DFT results

At the r2SCAN+rVV10 level, Pm-3m LaB6(111) on Cmcm NiB(010) shows a work of separation per unit area of 2.04 J/m2, a shortest film–substrate distance of 1.86 angstrom and a CPD of -1.16 eV.
At the r2SCAN+rVV10 with HSE06 band edges level, a bilayer with WSeS on top of ZrSe2 (remark: this method failed a lab check: barrier for holes) shows a valence band lineup (ZrSe2 measured from WSeS) of -0.0654 eV.
According to DFT-r2SCAN, D022 tantalum trialuminide has a formation energy of -0.37 eV atom⁻¹. In experiments on TaAl3 (I4/mmm), the formation enthalpy is -26.1 kcal/mol (298 K).
At the r2SCAN+rVV10 level, cubic TmIn3 (100)/hexagonal AlN (10-10) shows a shortest film–substrate distance of 2.39 angstrom and an interfacial dipole of 0.264 eV.
At the r2SCAN+rVV10 level, Im-3m W(111) on Pm-3m TiTc(111), fit 3 shows a work of separation per unit area of 8.27 J/m2, a shortest film–substrate distance of 2.60 angstrom and a CPD of -0.0464 eV.
At the r2SCAN+rVV10 with HSE06 band edges level, cubic Li2Te (110) deposited on tetragonal Ca4Bi2O (001) shows a valence band lineup (Li2Te measured from Ca4Bi2O) of -2.08 eV and a conduction band lineup (Li2Te measured from Ca4Bi2O) of -0.0863 eV.
According to r2SCAN+rVV10, cubic Rh2P (100)/cubic MgO (100) has a shortest film–substrate distance of 2.28 angstrom and an interfacial dipole of 1.80 eV.
According to r2SCAN+rVV10, P42/nmc Nb4O5(100) on F-43m BeS(110) has a shortest film–substrate distance of 1.55 angstrom and an interfacial dipole of -1.72 eV.
According to r2SCAN+rVV10 with HSE06 band edges, W (110) deposited on Ga2O3 (100) (β-gallia type) has a φ_Bn of 0.718 eV. Experiment gives W on Ga2O3 (β) a Schottky barrier for electrons of 1.05 eV (unintentionally doped, e-beam evaporated contact, ideality factor 2.68, I-V).
According to r2SCAN+rVV10, cubic CdF2 (111)/monoclinic BiO2 (111) has a work of separation per unit area of 1.32 J/m2, a shortest film–substrate distance of 2.21 angstrom and an interfacial dipole of -0.414 eV.
At the r2SCAN+rVV10 level, cubic RbCl (100)/tetragonal Zr3GeO8 (001) shows a work of separation per unit area of 0.334 J/m2, a shortest film–substrate distance of 2.74 angstrom and an interfacial dipole of -1.49 eV.
According to r2SCAN+rVV10, Fm-3m BaO(100) on R-3m Ba2NF(10-14) has a work of separation per unit area of 0.991 J/m2, a shortest film–substrate distance of 2.70 angstrom and an interfacial dipole of -0.167 eV.